DFT results

Within r2SCAN meta-GGA, MoOsIr (Ama2) is found to have a formation energy from the elements of -0.15 eV/atom.

CdGa₂S₄ (P-42m, No. 111) was studied in HSEsol, where its formation energy from the elements equals -0.80 eV/atom.

Within r2SCAN meta-GGA, Cs₂CrMoS₄ (C2, No. 5) is found to have a formation energy from the elements of -1.08 eV/atom.

Cd₂PdI₆ (F222, No. 22) was studied in DFT (PBE), where its formation energy from the elements equals -0.48 eV/atom.

Within DFT (PBE), Sr₂CoSbO₆ (P-1, No. 2) is found to have a formation energy from the elements of -1.91 eV/atom.

Cu₄TiTe₄ (P-42m, No. 111) was studied in r2SCAN meta-GGA, where its formation energy from the elements equals -0.33 eV/atom.

NaAlP₂S₆ (Fdd2, No. 43) was studied in r2SCAN meta-GGA, where its formation energy from the elements equals -0.78 eV/atom.

Within r2SCAN+rVV10, CdGa₂SiAs₄ (I-42m, No. 121) is found to have a formation energy from the elements of -0.30 eV/atom.

Within r2SCAN meta-GGA, Mg₂MnNCl₃ (P3m1, No. 156) is found to have a formation energy from the elements of -1.52 eV/atom.

BaF2 (P4/nmm) was studied in r2SCAN meta-GGA, where its formation energy from the elements equals -4.14 eV/atom. As measured, BaF2 (Fm-3m) has a formation enthalpy of -1209 kJ/mol (298 K).

LiTi₂O₄ spinel was studied in r2SCAN meta-GGA, where its formation energy from the elements equals -3.10 eV/atom.

Within r2SCAN+rVV10, SrSbO2Cl (Cmmm) is found to have a formation energy from the elements of -2.31 eV/atom.

delafossite AgScO₂ (R-3m, No. 166) was studied in DFT (PBE), where its formation energy from the elements equals -2.27 eV/atom.

CrSiO₃ (Pmma, No. 51) was studied in r2SCAN+U, where its formation energy from the elements equals -2.58 eV/atom.

Within r2SCAN meta-GGA, CuMn2O4 (Imma) is found to have a formation energy from the elements of -1.72 eV/atom.

Cs2KNbSn5 (Cmcm) was studied in DFT (PBE), where its formation energy from the elements equals -0.20 eV/atom.

Within r2SCAN meta-GGA, Na2Bi (P-62c) is found to have a formation energy from the elements of -0.46 eV/atom.

NaCoAs (P4/nmm, No. 129) was studied in r2SCAN meta-GGA, where its formation energy from the elements equals -0.33 eV/atom.

Within r2SCAN meta-GGA, CrSiO3(OH) (Pm) is found to have a formation energy from the elements of -2.27 eV/atom.

Li₂FeF₅ (C2/c, No. 15) was studied in r2SCAN+U, where its formation energy from the elements equals -2.91 eV/atom.

MnFeO₃ (R3, No. 146) was studied in r2SCAN+U, where its formation energy from the elements equals -1.80 eV/atom.

Within r2SCAN+rVV10, Sc₃B₅C (P-62m, No. 189) is found to have a formation energy from the elements of -0.88 eV/atom.

LuCuSe2 (P3m1) was studied in r2SCAN+rVV10, where its formation energy from the elements equals -1.35 eV/atom.

Cs2PdBr4F2 (I4/mmm) was studied in r2SCAN+rVV10, where its formation energy from the elements equals -1.53 eV/atom.